- Hg3 Se1 Te3 Zn1 (space group R3m, No. 160): HSE06 formation energy -0.4 eV/atom
- Ga3Al2Bi5 (space group I-4m2): r²SCAN+SOC formation energy 0.0 eV/atom
- Ag1 In1 O8 Se2 (space group C2/m, No. 12): PBEsol formation energy -0.8 eV/atom
- Co2 Fe1 Mn1 Ni6 (space group Pm, No. 6): SevenNet-l3i5 (machine-learned potential) formation energy 0.0 eV/atom